First-principles data

Task: estimate the DFT-r2SCAN result for a V_As–H complex near the Al2O3/cation-terminated In0.5Ga0.5As(001) interface (7.9 Å into the In0.5Ga0.5As from interface 1, the upper cation-terminated (001) face of In0.5Ga0.5As against Al2O3) (remark: one site in one model; not checked against measurements).
Answer: binding energy of H referenced to interstitial H (7.3 Å into In0.5Ga0.5As), Fermi energy at the VBM of In0.5Ga0.5As, positive = bound 0.89 eV, E_b (positive = bound) vs. H_i at 7.3 Å depth in In0.5Ga0.5As, E_F = (E_V + E_C)/2 of In0.5Ga0.5As 1.08 eV and dissociation energy to interstitial H 7.3 Å inside the In0.5Ga0.5As, Fermi level at the bottom of the In0.5Ga0.5As conduction band 1.27 eV